Cr2Pd3Pt3 (Fmmm) / r2SCAN-L (remark: doubtful: it includes the strain energy of another functional's geometry) / ΔE_f: -0.15 eV per atom
LaAgSeTe (R-3m), (11-20) surface, 7.1 Å film / SevenNet-0+D3(BJ) (machine-learned potential) / surface energy γ: 0.66 J/m2
Y2Pt (Pnma), Al substituting for Pt, 1 in 8 / HSE / density of states N(E) averaged over approximately E_F ± 0.4 eV: 0.742 states/eV per atom
W2VReS8 (Imm2), neutral H interstitial, 24-atom cell / r2SCAN+rVV10 / largest atomic shift in the host crystal: 0.170 Å
Fe3PtPdNi11 (Pmm2), Co_Fe (site 1 of 3), 1-in-6 replacement / GGA-PBEsol / density of states N(E) averaged over approximately E_F ± 0.4 eV: 1.103 states/eV per atom / spin polarization near the Fermi level: -56.47 % / net spin magnetic moment per cell: 31.33 μB / largest single-site spin moment (m_max): 2.940 μB
(101)-oriented Y4Ag surface (I4/mmm), 10.4 Å thin film / GGA-PBEsol / workfunction: 2.93 eV
YSi2 (P6/mmm), Sc substituting for Y, 1 in 8 / SevenNet-0 (machine-learned potential) / substitution energy: 0.43 eV
AgCrP2S6 (P2/c) / r2SCAN+rVV10 (remark: not the ground state) / magnetic moment per atom: 0.30 μ_B/atom